[a mean-field microkinetic model on optB88-vdW//rev-vdW-DF2 (worse than guessing on published processes)] two-step thermal ALD of Mo on Mo(110) (first CpMo(CO)2(NO), then O3), doses: 10 Pa for 2 s then 100 Pa for 10 s, with 5 s purges (remark: this model missed its lab check; the model has no sink for the precursor's carbon, so any that stays limits growth; saturation is unsure, as dense layers rebuild the surface; self-limited growth, with solid MoO2 favoured): net Mo growth per cycle (300 °C) = 0.58 atoms/nm², net Mo growth per cycle (400 °C) = 1.8 atoms/nm²
[a mean-field microkinetic model on r2SCAN+rVV10//rev-vdW-DF2 (worse than guessing on published processes)] thermally activated (plasma-free) ALD of MoSi2 on tetragonal MoSi2(112) with Si termination, exposures in the order MoOCl4, Si2Cl6, H2, doses: 10 Pa for 2 s then 100 Pa for 10 s then 100 Pa for 10 s, with 5 s purges (remark: this model missed its lab check; some by-products' volatility is assumed; saturation is unsure, as dense layers rebuild the surface; no growth of MoSi2, with solid SiO2 favoured; that may be false, as this functional puts deposition too far uphill; not yet steady): net Mo growth per cycle (300 °C) = 0.00 atoms/nm², net Si growth per cycle (300 °C) = -0.012 atoms/nm²
[a mean-field microkinetic model on RPBE//rev-vdW-DF2 (worse than guessing on published processes)] thermal atomic layer deposition of Mo3Si on the silicon-terminated (110) surface of Mo3Si from Mo(N(CH3)2)4 followed by Si2H6, doses: 10 Pa for 2 s then 100 Pa for 10 s, with 5 s purges (remark: this model missed its lab check; growth from the precursor alone may be false; the model has no sink for the precursor's carbon, so any that stays limits growth; saturation is unsure, as dense layers rebuild the surface; no growth of Mo3Si; that may be false, as this functional puts deposition too far uphill): net Mo growth per cycle (100 °C) = 0.00 atoms/nm², net Si growth per cycle (100 °C) = 0.00 atoms/nm², net Mo growth per cycle (200 °C) = 0.00 atoms/nm², net Si growth per cycle (200 °C) = 0.00 atoms/nm², net Mo growth per cycle (300 °C) = 0.00 atoms/nm², net Si growth per cycle (300 °C) = 0.00 atoms/nm²